DFT-HSE06 run on Zn_Mo point defect in suspended monolayer 2H-MoSe2 (remark: a lower bound, as the guest's own compounds aren't counted; not checked against measurements) finished: formation energy when neutral (Mo-rich, with Zn from hcp Zn) = 4.84 eV, formation energy when neutral (Se-rich, with Zn from hcp Zn) = 2.53 eV
PBE0-D3(BJ) run on gaseous Ge(NEt2)2 finished: dipole moment = 1.23 D, HOMO energy = -5.76 eV, theoretical HOMO-LUMO gap = 4.80 eV, zero-point energy = 731.3 kJ/mol, standard entropy at 298 K = 515 J/(mol K), harmonic wavenumber of the strongest infrared band = 3123 cm-1
r2SCAN+rVV10 run on Zr(NMe2)4 adsorbed on W(110), with half a layer of O in threefold hollows (2×1), molecular adsorption, coverage 0.88 nm⁻² (remark: partly dissociated, with a bond stretched by over 18%) finished: net Bader charge on the adsorbate = 0.28 e, work function change on adsorption = -1.71 eV
r2SCAN+rVV10 run on organosilicate glass (SiCOH) with two methyl groups to three Si (modelled as Si27C18O45H54), reaction Si-O + NH3 → Si-NH2 + H-O of one molecule with one Si-O bond, at one 1.61 Å bond picked as typical, with the attacked Si bonded to 4 O, and the leaving O to 2 Si at an angle of 145° to the bond, with the molecule beside it, before it reacts (remark: the glass is a bond-switching model) finished: Bader charge of the attacked Si = 3.28 e, Bader charge of the leaving O = -1.64 e, Bader charge of the molecule's N = -1.20 e, Bader charge of the transferred H = 0.39 e
rev-vdW-DF2 on r2SCAN+rVV10 geometries run on one Pb atom on a free-standing graphene membrane with a N-substituted one-ring nanopore (6 C atoms missing, 6 rim atoms replaced by N) (remark: the same calculation in r2SCAN+rVV10 missed its lab check) finished: binding energy (at its deepest site, against the free atom, positive if bound) = 4.85 eV, energy relative to an adatom on the pristine sheet (at its deepest site) = -4.38 eV
rev-vdW-DF2 run on 8-monolayer-thick MoS2 film with AbA BcB CaC AbA BcB CaC AbA BcB stacking order, atomic planes listed from the bottom, A/B/C for anions and a/b/c for cations (remark: not checked against measurements) finished: spacing between the facing atomic planes of layers 1 and 2 (from the bottom) = 3.015 Å, spacing between the facing atomic planes of layers 2 and 3 (from the bottom) = 3.015 Å, spacing between the facing atomic planes of layers 3 and 4 (from the bottom) = 3.016 Å, spacing between the facing atomic planes of layers 4 and 5 (from the bottom) = 3.015 Å, spacing between the facing atomic planes of layers 5 and 6 (from the bottom) = 3.016 Å, spacing between the facing atomic planes of layers 6 and 7 (from the bottom) = 3.015 Å
DFT-r2SCAN run on N on O's site in amorphous In-Ga-Zn oxide (In:Ga:Zn = 2:2:1), at an O site originally bonded to Ga at 1.86 Å, In at 2.09 Å, In at 2.23 Å, Fermi level at the conduction band minimum, against ½N2 and ½O2 (remark: a learned potential made the glass; not checked against measurements, and a related check on crystals missed; one site in one model) finished: formation energy (charge -1) = 3.94 eV
r2SCAN + T-matrix and Boltzmann transport run on wurtzite aluminum nitride, substitutional Fe impurity at the Al site (FeAl), 1 × 10^20 defects per cm^3, each with charge -1 and 4 unpaired electrons, no scattering by free carriers, mean over crystal directions (remark: this method missed its lab check on dopants that give free carriers; leaves out scattering by the defect's spin or reorientation) finished: lattice thermal conductivity at 300 K (with only the defect's mass change) = 229 W/(m K)
DFT-HSE06 run on interstitial O in amorphous In-Ga oxide (In:Ga = 1:2), at a site where it rests at charge 0 as a peroxide ion, with O bonded to Ga at 2.01 Å, Ga at 2.10 Å, In at 2.45 Å, and O bonded to Ga at 1.94 Å, In at 2.33 Å, Fermi level at the conduction band minimum, against ½O2 (remark: a learned potential made the glass; not checked against measurements, and a related check on crystals missed; one site in one model) finished: formation energy (charge 0) = 0.90 eV, formation energy (charge -2) = -1.41 eV
DFT-r2SCAN run on TaN (space group P-6m2), O migration by the interstitial mechanism, at the highest saddle for diffusion in three dimensions, O next to 1 N and 3 Ta finished: Bader charge of O = -1.04 e, Bader volume of O = 7.4 Å³
transition-state theory on optB88-vdW//r2SCAN+rVV10 run on bare copper(111), reaction [C4H9S]* + Hf(NMe2)4 → NMe2* + [C4H9S]Hf(NMe2)3* (Hf(NMe2)4 = tetrakis(dimethylamido)hafnium) at a full inhibitor layer of diethyl sulfide (bound by Et2S → C4H9S* + ½ H2; 2.7 per nm²), less one molecule per cell,, 1.48 nm² slab cell, gas phase at 10 Pa (remark: not checked against measurements; the product can fall back, so it assumes a further step that takes 1 s; with estimated vibrations) finished: log10 of the net rate per site in s⁻¹, ignoring competing reactions (150 °C) = -21.4, log10 of the net rate per site in s⁻¹, ignoring competing reactions (250 °C) = -20.9, log10 of the net rate per site in s⁻¹, ignoring competing reactions (350 °C) = -20.5
r2SCAN+rVV10//rev-vdW-DF2 run on SiHI3 adsorbed on Si-terminated tetragonal WSi2(112) (remark: the same calculation in rev-vdW-DF2 missed its lab check on binding energies; a pose with a barely broken bond is lower; some starts fell apart, so it may be short-lived) finished: harmonic free energy of adsorption at 10 Pa (200 °C) = 0.62 eV, harmonic free energy of adsorption at 10 Pa (300 °C) = 0.89 eV, harmonic free energy of adsorption at 10 Pa (400 °C) = 1.15 eV
DFT-PBEsol run on α-Al2O3(0001) (hydroxylated, bridging OH: 15.3 nm⁻²), band of the bend of OH bonded to two Al and Hf (the higher in wavenumber of 2 such; 2 modes per cell) at the reacting site before the step O-HfCl3* + H2O → O-HfCl2(OH)* + HCl (earlier: HfCl4 binds at O-H and loses Cl as HCl), cell area 1.4 nm² (remark: not checked against measurements; rough, from few k-points) finished: infrared intensity (per cell, summed over both in-plane directions) = 230 km/mol
PBEsol ΔSCF on r2SCAN+rVV10 geometries run on clean RuAl(110), Si atom (bonded to 4 C) of intact adsorbed SiMe4, adsorbed at an areal density of 1.00/nm² (remark: not checked against measurements; the hole is probably overscreened in this small cell) finished: core-level Si 2p3/2 binding-energy shift (relative to Si bonded to 4 C in gaseous SiMe4, after adding the adsorbate-free surface's work function) = -0.65 eV
r2SCAN+rVV10//rev-vdW-DF2 run on CH3CH(CH3)OH* dissociation to CH3C(CH3)OH* + H* at the (111) surface of rhodium (remark: the same calculation in rev-vdW-DF2 missed its lab check; the slab's lower magnetic state isn't used) finished: activation barrier from the adsorbed reactant = 0.76 eV, energy of the transition state relative to the gas-phase reactant = -0.27 eV
DFT-r2SCAN run on S substituting for Si at the coincidence interface of Si-terminated NiSi2(111) with Si-terminated 3C-SiC(111), one solute atom per 1.13 nm², matched at 9:13 surface cells, rotated by 13.9°, SiC strained by 2.9% and 2.9% (remark: this method missed its lab check; an idealized interface, with no sites tried inside the SiC; the conductor would break within itself first; includes a transfer of charge that parted faces wouldn't have) finished: Rice-Wang change in the work of separation per solute atom (negative if embrittling) (solute on the SiC fracture surface) = -1.74 eV, change in the work of separation per area (solute on the SiC fracture surface) = -0.25 J/m²